| Compound | System | Method | Result |
|---|---|---|---|
| polar orthorhombic (Pca21) HfO2 with Mg on 6.25% of the cation sites and Ta on 12.5% of the cation sites | stress-free, one quasi-random Hf26Ta4Mg2O64 cell | r²SCAN+rVV10 | mean Bader charge of Ta 3.04 e; mean Bader charge of Mg 1.77 e |
| m-phase Hf₀.₅Zr₀.₅O₂ (P21/c) containing strontium at 6.25% and tantalum at 12.5% of all cations | stress-free, one quasi-random Hf13Zr13Ta4Sr2O64 cell | r²SCAN+rVV10 | mean Bader charge of Ta 3.02 e; mean Bader charge of Hf 2.72 e; mean Bader charge of Zr 2.68 e; mean Bader charge of Sr 1.59 e; mean Bader charge of O -1.34 e |